Simulation summary

Within DFT-LDA, an antimony atom occupying a selenium lattice site (SbSe) (site 1 of 2) in Cu₃PS₂Se₂ [Pmn2₁] (1 out of 8) (remark: doubtful) is found to have a total spin magnetic moment of the cell of 0.404 μ_B and a highest spin moment of any atom of 0.064 μ_B.
A (100) slab of PSU [P4/nmm] (thickness t = 3.7 Å) was studied in LDA+SOC, where its magnetic moment per atom equals 0.74 μB/atom.
Within OFR2, the (0001) surface of Na3ScBr6 [P-31c] (12.9 Å film) (remark: doubtful: it includes the strain energy of another functional's geometry) is found to have a specific surface energy of 0.09 J/m2.
Hf₃N [P6₃22] was studied in r2SCAN meta-GGA, where its elastic stiffness c33 equals 317.6 GPa, its elastic stiffness c44 equals 87.46 GPa, its Voigt-Reuss-Hill Poisson ratio ν_VRH equals 0.278, its longitudinal wave velocity of the polycrystalline aggregate equals 4.639 km/s, its isotropic aggregate V_S equals 2.574 km/s and its Debye temperature from elastic constants equals 330.4 K.
Within HSE06 hybrid DFT, Mg₄Zn₃ [P6₃/m] (remark: doubtful: it includes the strain energy of another functional's geometry) is found to have an E_form of -0.03 eV atom⁻¹.
Within evGW0@r2SCAN, an arsenic atom occupying an oxygen lattice site (AsO) (site 2 of 3) in zinkosite (O₄SZn) (As doping level: 6.25%) (remark: doubtful) is found to have a computed maximum bandgap in the neighbourhood of the Fermi energy of 3.301 eV.
Within r2SCAN+rVV10, a (101̄0) slab of FeGa₃Ge₂La₃ [P6̄2m] (thickness t = 6.2 Å) is found to have a specific surface energy of 1.17 J/m2.
MgPb₆S₈Zn [P1̄] was studied in SOGGA, where its computed E_gap equals 0.53 eV.
Within r2SCAN+rVV10, Cr substituting for Re in Li2ReO3 [R-3c] (1 in 8) is found to have an average DOS within approximately ±0.4 eV of the Fermi level of 0.167 states/eV per atom, a spin polarization near the Fermi level of 72.92 %, a total spin magnetic moment of the cell of 22.98 μ_B and a highest spin moment of any atom of 2.682 μ_B.
A (110) slab of RhTi₂ [I4/mmm] (thickness t = 4.3 Å) was studied in HSE06 hybrid DFT (remark: doubtful: it includes the strain energy of another functional's geometry), where its specific surface energy equals 2.28 J/m2.
Within r2SCAN meta-GGA, a (100) slab of HRbS [Cmcm] (thickness t = 9.8 Å) is found to have an ionisation energy of 4.54 eV.
A neutral C interstitial in Ba3Sc2BiO9 [P-3m1] (30-atom cell, from the pure elements) was studied in optB88-vdW (remark: doubtful: it includes the strain energy of another functional's geometry), where its defect formation enthalpy ΔH_f equals -0.98 eV.
Within DFT (PBEsol), a (001) slab of Ta₆TiW₅ [Immm] (thickness t = 6.8 Å) is found to have an average DOS within approximately ±0.2 eV of the Fermi level of 1.048 states/eV per atom.
Within HSE06 hybrid DFT, RhCo3Ni2 [P3m1] is found to have a computed E_gap of 0.00 eV.
Within DFT (PBEsol), Co₄Mn₂Pt₃ [C2/m] is found to have a volume per atom of 12.6 Å^3/atom.
Within r2SCAN meta-GGA, a (100) slab of Ni₂Pd₅ [I4/mmm] (thickness t = 6.7 Å) is found to have a magnetic moment per atom of 0.52 μB/atom.
Within r2SCAN meta-GGA, the (10-10) surface of ZrTiGe [P-62m] (12.2 Å film) is found to have a specific surface energy of 2.30 J/m2.
Within SevenNet-l3i5 (machine-learned potential), BaMg₅Pt₂ [Immm] is found to have a volume per atom of 24.2 Å^3/atom.
Within DFT-LDA, VIr2Al8 [Immm] is found to have a computed E_gap of 0.00 eV.
Within DFT (PBEsol), a (100) slab of CHf₃N₂Nb [I4mm] (thickness t = 6.7 Å) is found to have a workfunction of 3.06 eV.
The (11-20) surface of IrB3 [P-6m2] (8.7 Å film) was studied in HSE06 hybrid DFT, where its computed E_gap equals 0.00 eV.
Within MS-PBEl, Mn₂Se₄Ti [P1̄] is found to have a computed E_gap of 0.00 eV.
BaAgPb [Cmcm] was studied in DFT (PBEsol), where its average DOS within approximately ±0.4 eV of the Fermi level equals 0.886 states/eV per atom.
Within HSE06 hybrid DFT, a (100) slab of AgSb₄Sn₅ [I4/mmm] (thickness t = 6.0 Å) (remark: doubtful: it includes the strain energy of another functional's geometry) is found to have a specific surface energy of 0.17 J/m2.
Within r2SCAN meta-GGA, a molybdenum atom occupying a vanadium lattice site (Mo_V) (site 4 of 4) in Ba₈O₂₂V₇ [R3̄m] (1 out of 7) is found to have a lattice constant a of 5.798 Å, a lattice parameter c of 57.62 Å, a mean dopant-site bond length (CN = 4) of 1.808 Å and a change in cell volume per atom of 1.056 %.
Within DFT (PBEsol), a neutral vacant magnesium site (VMg) in Ag₂MgPt₅ [C2/m] (supercell of 32 atoms) is found to have an average DOS within approximately ±0.4 eV of the Fermi level of 0.667 states/eV per atom.
Within DFT (PBEsol), NiSi₂TiV₂ [R3̄m] is found to have an E_form of -0.05 eV atom⁻¹.
Within HSE12s, a (110) slab of CaPt₂Y [Amm2] (thickness t = 10.0 Å) (remark: doubtful: it includes the strain energy of another functional's geometry) is found to have a specific surface energy of 0.91 J/m2.
Within r2SCAN meta-GGA, As₄CuHf₂ [P4̄m2] is found to have a lattice constant a of 3.742 Å and a lattice parameter c of 9.112 Å.
Within DFT (PBEsol), a gallium atom occupying a tin lattice site (GaSn) in Fe₂MnNSn [P4/mmm] (Ga doping level: 25%) (remark: doubtful: the cells may be in different spin or electronic states, so their differences needn't come from the stated change) is found to have an average DOS within approximately ±0.4 eV of the Fermi level of 1.046 states/eV per atom and a spin polarization near the Fermi level of -25.26 %.
The (101) surface of VCr4Al [P4/mmm] (5.5 Å film) was studied in PBEsol+DMFT, where its computed E_gap equals 0.00 eV.
InGaAl4As6 [P3m1] was studied in DD-RSH-CAM, where its computed maximum bandgap in the neighbourhood of the Fermi energy equals 1.483 eV and its computed energy gap between occupied and unoccupied states equals 1.483 eV.